Calculated properties

| crystal | space group | case | method | remark | result |
|---|---|---|---|---|---|
| the gas-phase abstraction SiH(CH3)3 + F → Si(CH3)3 + HF | - | - | CCSD(T)//ωB97X-D3(BJ) | - | reaction enthalpy ΔHr (298 K) -170.8 kJ/mol |
| gas-phase oxidative addition of N₂H₄ to Ru(CH₂CHCH₂)₂ to form Ru(CH₂CHCH₂)₂(NH₂)₂ | - | - | transition-state theory with Eckart tunneling on ωB97M-V//ωB97X-D3(BJ) | this method missed its lab check on rates; spin-contaminated; may be far slower at low pressure | log₁₀ reaction probability per collision (100 °C, high-pressure limit) -9.9; log₁₀ reaction probability per collision (200 °C, high-pressure limit) -9.1; log₁₀ reaction probability per collision (300 °C, high-pressure limit) -8.5; log₁₀ reaction probability per collision (400 °C, high-pressure limit) -8.0 |
| gaseous MoCl(PMe3) | - | name: chloro(trimethylphosphine)molybdenum | G0W0@ωB97X-D3(BJ)//ωB97X-D3(BJ) | not checked against measurements | binding energy of occupied level 7 counted down from the HOMO, degenerate levels counted once 10.4 eV; binding energy of occupied level 8 counted down from the HOMO, degenerate levels counted once 11.2 eV; binding energy of occupied level 9 counted down from the HOMO, degenerate levels counted once 11.8 eV; binding energy of occupied level 10 counted down from the HOMO, degenerate levels counted once 12.7 eV; binding energy of occupied level 11 counted down from the HOMO, degenerate levels counted once 14.5 eV; binding energy of occupied level 12 counted down from the HOMO, degenerate levels counted once 14.9 eV |
| insertion reaction GeCl₄ + SiHCl → GeCl₃SiHCl₂ in the gas phase | - | - | PW6B95-D3(BJ)//ωB97X-D3(BJ) | - | reaction enthalpy ΔHr (298 K) -238.1 kJ/mol |
| In-Zn-O in the amorphous phase (In:Zn at. ratio 1:1) | - | O atom (bonded to 2 In and 2 Zn; 3.49 Å from the defect) at interstitial H (charge -1; as H on metal; nearest metals In at 1.8 Å, In at 2.7 Å, Zn at 2.9 Å, In at 2.9 Å and Zn at 3.5 Å) | r2SCAN meta-GGA | not checked against measurements; a learned potential made the glass; the structure isn't a minimum in HSE06; usually not the lowest form at this charge; without the cell's charged background, about 0.2 eV higher per unit of positive charge; with the core hole its sign may differ | initial-state O 1s binding energy relative to the average for oxygen in the defect-free film -0.08 eV; ΔEB(O 1s, initial state) with respect to the same site in the defect-free cell -0.16 eV |
| 3-atom Zn cluster on bare C54 TiSi₂, (001) face | - | most stable isomer identified, with any surface reaction | r²SCAN+rVV10 | this method missed its lab check; it reacts with the surface, and a lower structure may well be missing; the thin slab distorts; the surface is metastable, as it has a lower form | ΔE per atom relative to bulk metal 0.01 eV; Eb = (E_slab + n E_atom − E_cluster/slab)/n 1.67 eV |
| polar orthorhombic (Pca21) Hf0.5Zr0.5O2 with Zn on 3.12% of the cation sites and compensating vacancies on 1.56% of the O sites | - | (111) film at +2% biaxial strain, one quasi-random Zr16Hf15ZnO63 cell, uniform polarization reversal through the tetragonal structure | r²SCAN+rVV10 | the tetragonal structure is distorted | transition-state volume per cation 34.10 Å3; calculated band gap (at the transition state) 4.3 eV |
| the reaction SiHCl3* → SiCl3* + H* on Si-terminated Mo3Si(110) precovered with 14.8 F per nm² | - | 1.35 nm² cell | harmonic transition-state theory on optB88-vdW//rev-vdW-DF2 | the same calculation in rev-vdW-DF2 missed its lab check on clean surfaces' barriers; the surface itself rearranges; the layer rearranges into a higher form than its reference, and a lower one may exist; the layer rearranges into a lower form than its reference; the layer has a lower arrangement that the search missed; counts from the reactant's rearranged layer; the top may be too high, as its layer is in a higher form than the reactant's; may include a further rebuilding of the surface; the barrier may be too low, as DFT didn't follow the whole path | log₁₀(k_−1/s⁻¹), reverse step, per site with θ = 1 for each reacting adsorbate, T = 300 °C -0.2 |
| the aqueous equilibrium [Cu(H2O)6]²⁺ + C9H6NO⁻ ⇌ [Cu(C9H6NO)(H2O)3]⁺ + 3 H2O | - | ligand, in any protonation state: 8-hydroxyquinolinate | PBE0-D3(BJ)/SMD//B3LYP-D4 with 12 explicit outer waters | the same calculation in ωB97M-V/SMD missed its lab check; the method's mean absolute error on like measurements is 3.3 log units | lg K for complex formation at 25 °C 15.7 |
| As1 Ga1 | - | Se_As-Sn_Ga complex, charge 0, atom: As with 3 Ga at 2.42 to 2.44 Å and 1 Sn at 2.68 Å, 2.7 Å from the defect | HSE06 ΔSCF on r²SCAN geometries | such values missed their lab check; one k-point can split like atoms by about 0.3 eV | As 3d core-level binding energy shift from the defect-free crystal -0.23 eV |
| (001) face of bare monoclinic HfO₂ | - | ordered monolayer of the phosphonic acid C11H23O3P (R-PO(OH)2 → RPO3H* + H*, R = undec-10-enyl, H* on a surface anion), molecular coverage 2.53 nm⁻², 2 per periodic cell | optB88-vdW on rev-vdW-DF2 geometries | not checked against measurements; the surface may rebuild to a lower form; protons moved, so the layer isn't quite the equation's product; includes a rearrangement of the surface | reaction energy per molecule relative to the uncoated surface and gas-phase molecules (negative = favorable) -4.86 eV |
| LaCu2Si2 | I4/mmm | (101) top surface, current in that plane and perpendicular to [010], single crystal with fully diffuse surfaces | r²SCAN + a Boltzmann size-effect model | not checked against measurements; its bulk resistivity comes from a calculation that missed its lab check | electrical resistivity as a 5 nm thin film at 295 K 24.3 uOhm cm; electrical resistivity as a 10 nm thin film at 295 K 18.7 uOhm cm; electrical resistivity as a 20 nm thin film at 295 K 15.5 uOhm cm |
| amorphous MgSiO3 | - | reaction Si-O + HCl → Si-Cl + H-O of one molecule with one Si-O bond, at one 1.57 Å bond picked for a low transition state, with the attacked Si bonded to 4 O, and the leaving O to 1 Si and 1 Mg at an angle of 117° to the bond | PBE0-D3(BJ) on r²SCAN+rVV10 geometries | a learned potential made the glass; the molecule splits at another bond first; the attacked bond doesn't fully break | calculated band gap Eg of the simulation cell (Γ point, product) 6.34 eV |
| CO on α-quartz SiO₂(101̄0) bearing 7.6 vicinal silanols per nm² | - | undissociated, 0.76 molecules/nm² | RPBE-D3//r²SCAN+rVV10 | the same calculation in r2SCAN+rVV10 missed its lab check | E_ads (negative for stable adsorption) -0.16 eV |
| pristine surface of amorphous Al₂O₃ | - | Cl atom (bonded to Ti; Cl-Ti 2.23 Å) of intact adsorbed TiCl4, adsorption density 0.90 nm⁻² | PBEsol ΔSCF on r²SCAN+rVV10 geometries | its lab check passed, but had no case like this; one small patch, and a learned potential made the glass; at best metastable, as a reacted form is lower | binding energy Eb of the chlorine 2p3/2 level with respect to the vacuum level of the surface without adsorbates (calibrated to one measured line) 204.16 eV |
| RuTi | Pm-3m | Pd migration by the vacancy mechanism, on Ru's site, paired with a vacancy of Ru, rich limits set by the pure elements or spontaneous vacancies, ignoring other compounds | optB86b-vdW on r²SCAN geometries | the same calculation in r2SCAN missed its lab check; an upper bound; diffusion in real samples may be far faster | diffusion activation energy at the equilibrium vacancy concentration under Ru-rich conditions 6.46 eV; diffusion activation energy at the equilibrium vacancy concentration under Ti-rich conditions 4.93 eV |
| a-InGaZnO (In:Ga:Zn = 5:1:6) | - | O atom (bonded to 1 In and 3 Zn; 3.50 Å from the defect) at interstitial H (charge -1; as a hydroxyl; nearest metals Zn at 2.3 Å, Zn at 2.4 Å, Zn at 2.5 Å, In at 2.9 Å and Zn at 2.9 Å) | LAK on r²SCAN geometries | such values missed their lab check; a learned potential made the glass; it may ionize in a larger cell; metals trap two of the electrons, and in HSE06 such forms are almost never as stable as charge +1; includes a lasting rearrangement of the glass | ¹⁷O QCC (C_Q) 3.23 MHz |
| reaction Rh(cod)(Cp)* → Rh(cod)* + (Cp)* on Rh(211) precovered with 1.1 (Cp) per nm² | - | 1.78 nm² cell, cod: 1,5-cyclooctadiene | harmonic transition-state theory on optB88-vdW//rev-vdW-DF2 | the same calculation in rev-vdW-DF2 missed its lab check on clean surfaces' barriers; an adsorbate's ring lies on the surface, and has nearly left its metal; may be too fast, as any rise to the separated fragments isn't counted | log₁₀ of the forward rate constant kf (s⁻¹) at 200 °C 11.1; log₁₀ of the forward rate constant kf (s⁻¹) at 300 °C 11.5; log₁₀ of the forward rate constant kf (s⁻¹) at 400 °C 11.8 |
| (011̄2) surface of α-AlF₃ at its hexacoordinate site | - | reaction Al* + 3 F* + N2H4(g) → Al vacancy + AlF3(N2H4)(g) at a top Al atom (originally bonded to 6 F), 1.92 nm² slab cell | r²SCAN+rVV10 | not checked against measurements | overall reaction energy per atom removed 3.84 eV |
| reaction Ru(CH2CHCHCH2)(PhEt)* → Ru(CH2CHCCH2)(PhEt)* + H* on Ru(10-15) precovered with 5.9 CO per nm² | - | 1.69 nm² cell, PhEt: ethylbenzene | RPBE//rev-vdW-DF2 | an adsorbed state may be short-lived | activation energy from the adsorbed reactant 0.78 eV |
| (001)-oriented SnF₄ surface | - | ligand transfer F* + AlCl(CH3)2 → CH3* + AlFCl(CH3), which hands CH3 to a top Sn atom (originally bonded to 6 F), 1.65 nm² slab cell | rev-vdW-DF2//r²SCAN+rVV10 | not checked against measurements | adsorption energy of the unreacted molecule (negative = exothermic) -0.70 eV; ΔE_rxn (separated reactants → separated products) -1.91 eV; energy of reaction from the isolated reactants to the adsorbed products, without desorption -2.82 eV; energy of the desorbed gaseous product relative to its adsorbed state 0.91 eV |
| amorphous Ga-Zn oxide (Ga:Zn = 1:1) | - | O atom (bonded to 2 Ga and 1 Zn; 2.84 Å from the defect) at an O vacancy holding one H (charge +1; as H on metal; the missing O was bonded to 2 Ga and 1 Zn; nearest metals Ga at 1.6 Å, Ga at 2.0 Å, Zn at 2.5 Å, Zn at 3.1 Å and Zn at 3.3 Å) | r2SCAN meta-GGA | such values missed their lab check; a learned potential made the glass | ¹⁷O QCC (C_Q) 4.16 MHz; quadrupolar asymmetry parameter ηQ 0.80 |
| Pd at the coincidence interface between Cu(111) and bilayer graphene | - | one solute atom per 0.66 nm², matched at 12:13 surface cells, rotated by 16.1°, graphene strained by -1.5% and -1.5% | RPBE+D4 | not checked against measurements; an idealized interface, with no sites tried inside the graphene | minimum segregation energy over all sites, relative to a substitutional site in bulk Cu (negative if bound) -0.38 eV |
| Si | Fd-3m | Be on Si's site at the Lomer edge dislocation, Burgers vector 1/2⟨110⟩, line along ⟨110⟩, glide plane (001), core structure: 5/7 ring, one defect per 15.4 Å of line | HSE06 on r²SCAN geometries | the same calculation in r2SCAN missed its lab check; the crystal between the cell's cores is strongly sheared | Eb to the dislocation (q = -2, Eb > 0 attractive) 0.64 eV; Eb to the dislocation (q = 0, Eb > 0 attractive) 1.17 eV |